compound; space group; functional; nearest neighbours (Au–Ge) [Å]; nearest neighbours (Ge–Se) [Å]
AuGe5Se4; I4/mmm; r²SCAN; 2.65; 2.73